We ran vdW-DF-cx on the (100) surface of KMgSb (P4/nmm) (9.7 Å film) and found that its electron affinity is 2.18 eV.